a collision-limit estimate on ωB97M(2)//PBE0-D3(BJ) gives the gas-phase reaction SnMe3(NHEt) → SnMe3 + NHEt (remark: not checked against measurements) an upper bound on log10(k∞/s⁻¹) at 200 °C of -14.1, an upper bound on log10(k∞/s⁻¹) at 300 °C of -8.4 and an upper bound on log10(k∞/s⁻¹) at 400 °C of -4.3.
PBE0-D3(BJ)//ωB97X-D3(BJ) gives gaseous BaI (name: barium monoiodide) (remark: not checked against measurements; the ion may have a lower form; the neutral has a lower form) an adiabatic ionization energy (AIE) of 5.03 eV.
LDA + Kubo-Greenwood on PBEsol geometries predicts that disorder due to antisite defects in AlLi (No. 227) (S_LRO = 0.00, versus 1 for the ordered crystal and 0 for random site occupancy, static ions, orientational average) (remark: not checked against measurements; a cell changed shape, which a film might not allow) has a residual resistivity ρ_0 of 80.8 micro-ohm cm.
rev-vdW-DF2//r2SCAN+rVV10 gives InMe3 adsorbed on α-cristobalite SiO2(101) with 4.9 F per nm² (molecularly adsorbed at 0.61 per nm²) (remark: not checked against measurements) an adsorption energy (negative if bound) of -0.37 eV.